Calculated properties

| Crystal | Space group | Case | Method | Remark | Result | lab value |
|---|---|---|---|---|---|---|
| CO<sub>2</sub> | C2, monoclinic | -2% biaxial strain in the (001) plane | r2SCAN | - | longest distance from O to its first shell of neighbours 1.408 Å; strain normal to the (001) plane 1.345 % | - |
| Ga5Al2P3Sb4 | R3m | +3% biaxial strain in the (0001) plane | HSE12s+SOC | - | energy relative to the unstrained cell 19.53 meV/atom; mean in-plane stress, positive in tension 3.948 GPa | - |
| GaBiSbInO<sub>6</sub> | R3, rhombohedral | at 2 GPa | HSE06 | - | theoretical smallest direct gap 4.364 eV | - |
| TiZrSnS<sub>2</sub>Se<sub>4</sub> | Cm, monoclinic | - | r2SCAN | doubtful: it includes the strain energy of another functional's geometry | energy of formation -1.11 eV per atom | - |
| CsK2Br3 | P-3m1 | - | HSE06 | - | theoretical smallest direct gap 5.456 eV; hole mass (harmonic mean over directions) 1.539 m_e | - |
| ZrMo<sub>2</sub>O<sub>8</sub> | C2/c, monoclinic | -0.8% uniaxial strain along [010] | B1WC | - | theoretical smallest direct gap 4.371 eV | - |
| Ta<sub>2</sub>InC | R3m, rhombohedral | - | mBEEF | - | energy of formation -0.41 eV per atom | - |
| Pb<sub>3</sub>ZnS<sub>4</sub> | P4/mmm, tetragonal | on the lattice of Pb3SnS4 | PET-OMat-S (machine-learned potential) | - | lowest optical phonon at the zone centre (negative if imaginary) -148.6 cm⁻¹ | - |
| Ba<sub>2</sub>RuRhSi<sub>2</sub> | P-4m2, tetragonal | - | PET-MAD-S 1.6 (machine-learned potential) | without LO-TO splitting | top optical phonon 344 cm⁻¹ | - |
| ordered In<sub>0.2</sub>Al<sub>0.8</sub>N | R-3m, rhombohedral | at 8 GPa | SCAN+rVV10 | - | volume 8.8 Å³ per atom | - |
| SrCdO2 | P3121 | - | r2SCAN | - | volume 17.9 Å³ per atom | - |
| Ca6Si2SO | C2/m | - | PBEsol | - | mean electron mass 0.22 electron masses | - |
| YTiPt<sub>4</sub>Al<sub>2</sub> | P-6m2, hexagonal | - | SCAN | doubtful: it includes the strain energy of another functional's geometry | energy of formation -1.32 eV per atom | - |
| Cu<sub>3</sub>AsS<sub>4</sub> | P-43m, cubic | +1% uniaxial strain along [110] | r2SCAN | - | density 4.480 g/cm³; mean distance to the nearest neighbour 2.275 Å; shortest distance from As to its first shell of neighbours 2.296 Å; longest distance from As to its first shell of neighbours 2.306 Å; mean transverse strain -0.316 % | unstrained Cu3AsS4 (enargite, Pmn21): density 4.45 g/cm³ (specific gravity) |
| In<sub>2</sub>GaN<sub>3</sub> | P-3m1, trigonal | at 5 GPa | r2SCAN | - | lowest optical phonon at the zone centre (negative if imaginary) 110.3 cm⁻¹; mean lattice thermal conductivity at 300 K 6.981 W/(m K); lattice thermal conductivity across the c axis at 300 K 6.647 W/(m K); lattice thermal conductivity along the c axis at 300 K 7.649 W/(m K); mean lattice thermal conductivity at 300 K with a single isotope of each element 6.995 W/(m K) | - |
| LaAlIn2O6 | R-3 | - | HSE12 | - | theoretical smallest direct gap 4.662 eV | - |
| SbB<sub>3</sub>O<sub>6</sub> | C2, monoclinic | - | LDA | - | theoretical band gap 3.84 eV | - |
| Ba<sub>2</sub>SrCu<sub>3</sub>O<sub>6</sub> | C2/m, monoclinic | +0.8% biaxial strain in the (100) plane | PET-OMAD-S (machine-learned potential) | - | energy relative to the unstrained cell 1.248 meV/atom; mean in-plane stress, positive in tension 1.760 GPa | - |
| Pd7Ag | Fm-3m | - | r²SCAN-L | - | theoretical band gap 0.00 eV | - |
| Li<sub>2</sub>InGaS<sub>3</sub>Se | P1, triclinic | - | r2SCAN | - | mean distance from Ga to its 4 nearest neighbours 2.318 Å | - |
| TaVCSe<sub>2</sub> | P3m1, trigonal | - | HSE06+D3(BJ) | - | energy of formation -0.83 eV per atom | - |
| Mg4Au4Al3Ga | P-43m | - | rev-vdW-DF2 | - | density of states within about 0.4 eV of the Fermi level 0.384 states/eV per atom | - |
| BaInBi | P3m1 | - | HSE06 | doubtful: it includes the strain energy of another functional's geometry | energy of formation -0.71 eV per atom | - |
| L12 TaCo3 | Pm-3m | +1.5% biaxial strain in the (001) plane, other dimensions held | r2SCAN | - | lowest optical phonon at the zone centre (negative if imaginary) 165.7 cm⁻¹ | - |